Q: What does transition-state theory on optB88-vdW//r²SCAN+rVV10 give for the reaction Hf(NMe2)4 → C8H23HfN4* + H* (by C-H scission; Hf(NMe2)4 = tetrakis(dimethylamido)hafnium) at a full inhibitor layer of benzotriazole (bound by benzotriazole → C6H5N3*; 1.9 per nm²), less one molecule per cell, on bare Ru(0001) (1.57 nm² cell, gas at 10 Pa) (remark: not checked against measurements; with estimated vibrations)?
A: The common logarithm of the net per-site reaction rate in s⁻¹ at 150 °C, competition from other reactions ignored is 4.1, the common logarithm of the net per-site reaction rate in s⁻¹ at 250 °C, competition from other reactions ignored is 4.1 and the common logarithm of the net per-site reaction rate in s⁻¹ at 350 °C, competition from other reactions ignored is 4.0.

Task: estimate the transition-state theory on rev-vdW-DF2//r²SCAN+rVV10 result for the reaction O-H* + MoCl5 → O-MoCl4* + HCl at a full inhibitor layer of trimethoxy(propyl)silane (bound by Si(nPr)(OMe)3 + H* → SiC5H13O2* + CH4O; 2.0 per nm²) on amorphous TiO2 with 4.1 OH/nm² (10 Pa gas pressure, 1.46 nm² cell) (remark: not checked against measurements; from a constrained structure, not a true saddle; one patch of a glass that a learned potential made; the separated products may be too high; with estimated vibrations).
Answer: common logarithm of the net per-site reaction rate in s⁻¹ at 250 °C, competition from other reactions ignored -3.3, common logarithm of the net per-site reaction rate in s⁻¹ at 400 °C, competition from other reactions ignored -2.9 and common logarithm of the net per-site reaction rate in s⁻¹ at 550 °C, competition from other reactions ignored -2.6

Q: What does transition-state theory on optB88-vdW//r²SCAN+rVV10 give for the reaction O-H* + Ru(EtCp)2 → O-Ru(EtCp)* + EtCpH (Ru(EtCp)2 = bis(ethylcyclopentadienyl)ruthenium) at a full inhibitor layer of (3-aminopropyl)triethoxysilane (bound by APTES + H* → SiC7H18NO2* + C2H6O; 1.4 per nm²) on amorphous SiO2 with 4.1 OH/nm² (10 Pa gas pressure, 1.45 nm² cell) (remark: not checked against measurements; an unconfirmed saddle; one patch of a glass that a learned potential made; the separated products may be too high; the slab has a lower form; with estimated vibrations)?
A: The common logarithm of the net per-site reaction rate in s⁻¹ at 150 °C, competition from other reactions ignored is -21.3, the common logarithm of the net per-site reaction rate in s⁻¹ at 250 °C, competition from other reactions ignored is -17.9 and the common logarithm of the net per-site reaction rate in s⁻¹ at 350 °C, competition from other reactions ignored is -15.5.

Task: estimate the transition-state theory on r²SCAN+rVV10 result for the reaction O-[C4H12NSi]* + HfI4 → O-HfI3* + [C4H12NSi]I at a full inhibitor layer of bis(dimethylamino)dimethylsilane (bound by SiMe2(NMe2)2 + H* → SiC4H12N* + C2H7N; 1.7 per nm²) on amorphous HfO2 with 6.7 OH/nm² (10 Pa gas pressure, 1.19 nm² cell) (remark: not checked against measurements; an unconfirmed saddle; one patch of a glass that a learned potential made; with estimated vibrations).
Answer: common logarithm of the net per-site reaction rate in s⁻¹ at 150 °C, competition from other reactions ignored -18.6, common logarithm of the net per-site reaction rate in s⁻¹ at 250 °C, competition from other reactions ignored -15.6 and common logarithm of the net per-site reaction rate in s⁻¹ at 350 °C, competition from other reactions ignored -13.5

Task: estimate the transition-state theory on rev-vdW-DF2//r²SCAN+rVV10 result for the reaction Ru(chd)(CO)3 → Ru(chd)(CO)2* + CO* (Ru(chd)(CO)3 = tricarbonyl(1,3-cyclohexadiene)ruthenium) at a full inhibitor layer of butylphosphonic acid (bound by BuPO3H2 → PC4H10O3* + ½ H2; 5.6 per nm²), less one molecule per cell, on clean TiN (100) facet (10 Pa gas pressure, 1.78 nm² cell) (remark: not checked against measurements; from a constrained structure, not a true saddle; the final products' energy is unknown; with estimated vibrations).
Answer: common logarithm of the net per-site reaction rate in s⁻¹ at 150 °C, competition from other reactions ignored -54.4, common logarithm of the net per-site reaction rate in s⁻¹ at 250 °C, competition from other reactions ignored -44.5 and common logarithm of the net per-site reaction rate in s⁻¹ at 350 °C, competition from other reactions ignored -37.8

Q: What does transition-state theory on rev-vdW-DF2//r²SCAN+rVV10 give for the reaction OH* + PhSH → SPh* + H2O (PhSH = benzenethiol) on amorphous Al2O3 with 7.2 OH per nm² (1.11 nm² cell, gas at 10 Pa) (remark: this method missed its lab check on sticking probabilities; a lower path may exist; one patch of a glass that a learned potential made; the slab has a lower form)?
A: The common logarithm of the net per-site reaction rate in s⁻¹ at 150 °C, competition from other reactions ignored is -1.4, the common logarithm of the net per-site reaction rate in s⁻¹ at 250 °C, competition from other reactions ignored is -1.5, the common logarithm of the net per-site reaction rate in s⁻¹ at 350 °C, competition from other reactions ignored is -1.6 and the common logarithm of the net per-site reaction rate in s⁻¹ at 450 °C, competition from other reactions ignored is -1.7.

Q: What does transition-state theory on ωB97M-V//r²SCAN+rVV10 give for the reaction O-H* + Ru(tmm)(CO)3 → O-Ru(CO)3(tmm·H)* (Ru(tmm)(CO)3 = tricarbonyl(trimethylenemethane)ruthenium) on amorphous Ta2O5 with 4.7 OH per nm² (1.27 nm² cell, gas at 10 Pa) (remark: r2SCAN+rVV10 missed its lab check on sticking probabilities; a lower path may exist; one patch of a glass that a learned potential made; the product can fall back, so it assumes a further step that takes 1 s; the slab has a lower form)?
A: The common logarithm of the net per-site reaction rate in s⁻¹ at 150 °C, competition from other reactions ignored is -3.8, the common logarithm of the net per-site reaction rate in s⁻¹ at 250 °C, competition from other reactions ignored is -5.7, the common logarithm of the net per-site reaction rate in s⁻¹ at 350 °C, competition from other reactions ignored is -7.1 and the common logarithm of the net per-site reaction rate in s⁻¹ at 450 °C, competition from other reactions ignored is -8.1.

Task: estimate the transition-state theory on optB88-vdW//r²SCAN+rVV10 result for the reaction [C2H2N3]* + Hf(NMe2)4 → NMe2* + [C2H2N3]Hf(NMe2)3 (Hf(NMe2)4 = tetrakis(dimethylamido)hafnium) at a full inhibitor layer of 1,2,4-triazole (bound by triazole + NH2* → C2H2N3* + NH3; 3.4 per nm²), less one molecule per cell, on a-Si3N4 slab terminated by NH2 (4.3 nm⁻²) and NH (4.3 nm⁻²) (10 Pa gas pressure, 1.16 nm² cell) (remark: not checked against measurements; its edge-sharing tetrahedra may be unusually reactive; one patch of a glass that a learned potential made; the slab has a lower form; with estimated vibrations).
Answer: common logarithm of the net per-site reaction rate in s⁻¹ at 150 °C, competition from other reactions ignored -12.4, common logarithm of the net per-site reaction rate in s⁻¹ at 250 °C, competition from other reactions ignored -11.1 and common logarithm of the net per-site reaction rate in s⁻¹ at 350 °C, competition from other reactions ignored -10.1

Q: What does transition-state theory on rev-vdW-DF2//r²SCAN+rVV10 give for the reaction O-H* + HfCl4 → O-HfCl3* + HCl on OH-terminated wz-CoO(0001), 5.7 bridge-bonded OH per nm², a model for cobalt's native oxide (10 Pa gas pressure, 1.40 nm² cell) (remark: this method missed its lab check on sticking probabilities; includes a rearrangement of the surface; other bonds change too; the products lie above the transition state; the saddle covers only an earlier part of the step; the saddle covers only part of the step; this method nearly closes the oxide's gap; with estimated vibrations)?
A: The common logarithm of the net per-site reaction rate in s⁻¹ at 150 °C, competition from other reactions ignored is 2.6, the common logarithm of the net per-site reaction rate in s⁻¹ at 250 °C, competition from other reactions ignored is 4.0, the common logarithm of the net per-site reaction rate in s⁻¹ at 350 °C, competition from other reactions ignored is 4.1 and the common logarithm of the net per-site reaction rate in s⁻¹ at 450 °C, competition from other reactions ignored is 4.0.

Task: estimate the transition-state theory on r²SCAN+rVV10 result for the reaction HfCp(NMe2)3 → C11H22HfN3* + H* (by C-H scission; HfCp(NMe2)3 = (cyclopentadienyl)tris(dimethylamido)hafnium) at a full inhibitor layer of CF3COOH (bound by CF3COOH → C2OF3* + O* + ½ H2; 3.4 per nm²) on clean tungsten (110) surface (10 Pa gas pressure, 1.48 nm² cell) (remark: not checked against measurements; a product has no bond to the surface, and might desorb; assumes that the H is carried off; the adsorbed precursor is ionized, so this holds only at about one per cell; with estimated vibrations).
Answer: common logarithm of the net per-site reaction rate in s⁻¹ at 150 °C, competition from other reactions ignored 4.1, common logarithm of the net per-site reaction rate in s⁻¹ at 250 °C, competition from other reactions ignored 4.1 and common logarithm of the net per-site reaction rate in s⁻¹ at 350 °C, competition from other reactions ignored 4.0

Task: estimate the transition-state theory on r²SCAN+rVV10 result for the reaction [C5H14NSi]* + Hf(NMe2)4 → NMe2* + [C5H14NSi]Hf(NMe2)3* (Hf(NMe2)4 = tetrakis(dimethylamido)hafnium) at a full inhibitor layer of (dimethylamino)trimethylsilane (bound by SiMe3(NMe2) → SiC5H14N* + ½ H2; 2.0 per nm²) on bare Co(0001) (1.47 nm² cell, gas at 10 Pa) (remark: not checked against measurements; a structure isn't fully relaxed; from a constrained structure, not a true saddle; the final products' energy is unknown; with estimated vibrations).
Answer: common logarithm of the net per-site reaction rate in s⁻¹ at 150 °C, competition from other reactions ignored -24.0, common logarithm of the net per-site reaction rate in s⁻¹ at 250 °C, competition from other reactions ignored -20.5 and common logarithm of the net per-site reaction rate in s⁻¹ at 350 °C, competition from other reactions ignored -18.0

Q: What does transition-state theory on r²SCAN+rVV10 give for the reaction CoCp2 → C10H9Co* + H* (by C-H scission; CoCp2 = bis(cyclopentadienyl)cobalt) at a full inhibitor layer of aniline (bound by aniline → C6H6N* + ½ H2; 5.4 per nm²) on clean copper (111) surface (10 Pa gas pressure, 1.48 nm² cell) (remark: not checked against measurements; a structure isn't fully relaxed; a surface atom is drawn up, over an unknown barrier; from a constrained structure, not a true saddle; the final products' energy is unknown; with estimated vibrations)?
A: The common logarithm of the net per-site reaction rate in s⁻¹ at 150 °C, competition from other reactions ignored is -30.2, the common logarithm of the net per-site reaction rate in s⁻¹ at 250 °C, competition from other reactions ignored is -24.6 and the common logarithm of the net per-site reaction rate in s⁻¹ at 350 °C, competition from other reactions ignored is -20.9.

Task: estimate the transition-state theory on ωB97M-V//r²SCAN+rVV10 result for the reaction O-H* + Si3H8 → O-SiH2(SiH3)* + SiH4 on a-Si2N2O surface with 1.7 NH2 nm⁻², 3.4 OH nm⁻² and 3.4 NH nm⁻² (10 Pa gas pressure, 1.18 nm² cell) (remark: r2SCAN+rVV10 missed its lab check on sticking probabilities; its edge-sharing tetrahedra may be unusually reactive; one patch of a glass that a learned potential made; the slab has a lower form; with estimated vibrations).
Answer: common logarithm of the net per-site reaction rate in s⁻¹ at 150 °C, competition from other reactions ignored -13.8, common logarithm of the net per-site reaction rate in s⁻¹ at 250 °C, competition from other reactions ignored -11.4, common logarithm of the net per-site reaction rate in s⁻¹ at 350 °C, competition from other reactions ignored -9.8 and common logarithm of the net per-site reaction rate in s⁻¹ at 450 °C, competition from other reactions ignored -8.6

Task: estimate the transition-state theory on optB88-vdW//r²SCAN+rVV10 result for the reaction MoO2Cl2 → MoOCl2* + O* at a full inhibitor layer of butylamine (bound by BuNH2 → C4H10N* + ½ H2; 5.9 per nm²), less one molecule per cell, on bare Mo(110) (1.54 nm² cell, gas at 10 Pa) (remark: not checked against measurements; from a constrained structure, not a true saddle; other bonds change too; the adsorbed precursor is ionized, so this holds only at about one per cell; the top may be a constrained point on the way into the layer; with estimated vibrations).
Answer: common logarithm of the net per-site reaction rate in s⁻¹ at 250 °C, competition from other reactions ignored 4.2, common logarithm of the net per-site reaction rate in s⁻¹ at 400 °C, competition from other reactions ignored 4.0 and common logarithm of the net per-site reaction rate in s⁻¹ at 550 °C, competition from other reactions ignored 3.5